Crystal  Symmetry  Case  Theory  Result
monoclinic Hg3UTe2Cl6  P21/c, monoclinic  -  r2SCAN+rVV10  C44 9.8 GPa; C55 10.6 GPa; C66 11.1 GPa; C15 -1.6 GPa; C25 -8.9 GPa; C35 4.0 GPa
Co$_2$NbTe$_3$  P2$_1$/m  -  r2SCAN+rVV10  occupation n_3d per Co atom 7.9; mean energy of the filled cobalt 3d states measured from the Fermi level -2.24 eV; occupation n_4d per Nb atom 4.4; mean energy of the filled niobium 4d states measured from the Fermi level -2.81 eV; occupation n_5s per Te atom 1.8; mean energy of the filled tellurium 5s states measured from the Fermi level -11.77 eV
Li$_6$MnS$_4$  P4$_2$/nmc  -  r2SCAN meta-GGA  enthalpy of formation -1.43 eV atom⁻¹
Ag$_3$Br$_5$  P-1  -  r2SCAN+rVV10  m$_e$* (12° from [001]) 0.12 mₑ; electron effective mass at 12° from the normal to the bc plane 2.1 mₑ; effective electron mass along b* 18 mₑ
tetragonal Tl2MnCrBr6  I4/m, tetragonal  -  HSE06 hybrid DFT  theoretical energy band gap 2.72 eV
C18H16CuNa2O16  P-1  -  r2SCAN+rVV10  average Bader charge of Na 0.90 e; average Bader charge of Cu 1.21 e; average Bader charge of H 0.43 e; average Bader charge of C 0.56 e; average Bader charge of O -1.25 e
Ba2Pd4ZnGe3  P-4m2  -  r2SCAN meta-GGA  cell volume per atom 21.0 A^3/atom
Ca$_2$Zn$_2$As$_3$  C2/m  -  r2SCAN meta-GGA  enthalpy of formation -0.94 eV atom⁻¹
Rb$_2$NaRhH$_6$  P-3m1  -  HSE06 hybrid DFT  theoretical lowest direct bandgap 4.51 eV; theoretical band gap in the presence of spin-orbit coupling 4.38 eV
Rb$_3$CmBr$_6$  P2$_1$/c  -  r2SCAN+rVV10  hull distance 30 meV/atom; E$_{coh}$ 3.59 eV atom⁻¹; density 4.24 g/cc; total magnetization 7 μB per formula unit; energy of formation including the spin-orbit interaction -2.023 eV atom⁻¹
NaTl$_3$Np$_2$Te$_6$  C2/m  -  r2SCAN+rVV10  electron m* at 10° relative to [10−1] 5.1 mₑ; electron effective mass along the b axis 8.4 mₑ; electron m* at 15° relative to [101] 11 mₑ
HfRuZn$_4$  F-43m  99Ru nuclear gamma resonance (NGR) spectrum  r2SCAN meta-GGA  isomer shift (IS) at the Ru site relative to Ru metal -0.62 mm/s; quadrupolar coupling constant at the Ru nucleus 0.00 mm/s
CrBAsO  Pmc2$_1$  -  r2SCAN meta-GGA  average Bader charge of Cr 0.72 e; average Bader charge of B 1.33 e; average Bader charge of As -0.46 e; average Bader charge of O -1.60 e
NaYbSe$_2$  P6$_3$/mmc  -  HSE06 hybrid DFT  magnitude of the largest Yb magnetic moment within atomic spheres 0.96 μ_B
KYO$_2$  R-3m  -  r2SCAN meta-GGA  CBM effective mass 0.70 mₑ
LaNiNpO$_6$  P-31c  -  r2SCAN+U  mean Bader atomic volume of lanthanum 19.4 Å³; mean Bader atomic volume of nickel 8.8 Å³; mean Bader atomic volume of neptunium 13.0 Å³; mean Bader atomic volume of oxygen 14.6 Å³
WO$_2$I$_2$ (tungsten dioxydiiodide)  P4/mmm  -  r2SCAN+rVV10  imaginary part of the dielectric constant due to interband transitions at 0.5 eV 0.26; imaginary part of the dielectric constant due to interband transitions at 0.75 eV 0.25; imaginary part of the dielectric constant due to interband transitions at 1 eV 10; imaginary part of the dielectric constant due to interband transitions at 1.25 eV 10; imaginary part of the dielectric constant due to interband transitions at 1.5 eV 4.9; imaginary part of the dielectric constant due to interband transitions at 2 eV 20
LaScNi2As2  P-3m1  -  r2SCAN meta-GGA  occupation n_5d per La atom 2.2; mean energy of the filled lanthanum 5d states measured from the Fermi level -2.95 eV; occupation n_4f per La atom 0.2; mean energy of the filled lanthanum 4f states measured from the Fermi level -1.98 eV; occupation n_3d per Sc atom 1.9; mean energy of the filled scandium 3d states measured from the Fermi level -2.89 eV
Rb$_2$SnCl$_4$F$_2$  C2/m  -  HSE06 hybrid DFT  theoretical lowest direct bandgap 4.79 eV; theoretical band gap in the presence of spin-orbit coupling 4.79 eV; theoretical direct gap E$_g$,dir with spin-orbit coupling included 4.79 eV
La$_2$PdAg  P2$_1$/m  -  r2SCAN meta-GGA  average Bader charge of La 1.35 e; average Bader charge of Pd -1.51 e; average Bader charge of Ag -1.18 e
Pt$_2$AsTe  R3m  -  r2SCAN+rVV10  imaginary part of the dielectric constant due to interband transitions at 3 eV 11; imaginary part of the dielectric constant due to interband transitions at 5 eV 6.2
AlVMoO$_6$  P4$_2$nm  -  r2SCAN+U  hull distance 21 meV/atom; density 5.01 g/cc
Pd$_4$Sb  I4/m  -  r2SCAN meta-GGA  average Bader charge of Pd -0.16 e; average Bader charge of Sb 0.64 e
ZrOsSi  Pnma  -  r2SCAN meta-GGA  imaginary part of the dielectric constant due to interband transitions at 0.5 eV 39; imaginary part of the dielectric constant due to interband transitions at 0.75 eV 35; imaginary part of the dielectric constant due to interband transitions at 1 eV 29; imaginary part of the dielectric constant due to interband transitions at 1.25 eV 22; imaginary part of the dielectric constant due to interband transitions at 1.5 eV 19; imaginary part of the dielectric constant due to interband transitions at 2 eV 20
MnGa$_2$Br$_6$Cl$_2$  C2/m  -  r2SCAN+U+rVV10  V$_{zz}$ at the Mn nucleus 0.81 ×10²¹ V/m²; EFG asymmetry parameter η at the Mn site 0.78; abs(C$_Q$) for Mn 6.45 MHz; frequency of the uppermost Mn NQR line 1.77 MHz; V$_{zz}$ at the Ga nucleus -4.35 ×10²¹ V/m²; EFG asymmetry parameter η at the Ga site 0.18
MgHgS$_2$  Cm  -  HSE06 hybrid DFT  theoretical energy band gap 2.04 eV
Ca$_2$Pd$_4$InAs$_3$  P-4m2  -  r2SCAN meta-GGA  wavelength at the reflectance minimum 420 nm; R$_{min}$ at the reflectivity dip 29 %
BaCaMgSbAs  Cmc2$_1$  -  r2SCAN+rVV10  band-gap shift per unit pressure -45.1 meV/GPa; theoretical derivative of the band gap with respect to ln V 1.89 eV; theoretical hydrostatic deformation potential of the lowest direct gap (dE/d ln V) 1.55 eV; bulk modulus 41.8 GPa
SrHf$_4$S$_8$  R-3m  -  r2SCAN meta-GGA  reflectance at a wavelength of 450 nm 30 %; reflectance at a wavelength of 550 nm 17 %; reflectance at a wavelength of 633 nm 13 %; reflectance at a wavelength of 650 nm 12 %
Na$_5$Ti$_2$S$_6$  C2/c  -  r2SCAN meta-GGA  hull distance 34 meV/atom; E$_{coh}$ 3.97 eV atom⁻¹; density 2.12 g/cc
tetragonal CeFe2Ge2  I4/mmm, tetragonal  -  r2SCAN meta-GGA  cell volume per atom 17.6 A^3/atom
Li$_2$HgGa$_2$Cl$_6$  P-1  -  r2SCAN+rVV10  centre of gravity of the occupied Cl 3p states with respect to the top of the valence band -2.89 eV